DFT results

[r2SCAN+rVV10] β-gallium(II) sulfide: layer exfoliation energy = 15.4 meV/Å^2
[r2SCAN+D4] HfTaSe (P4/nmm, No. 129): layer exfoliation energy = 23.7 meV/Å^2, E_exf (no vdW term) = 9.36 meV/Å^2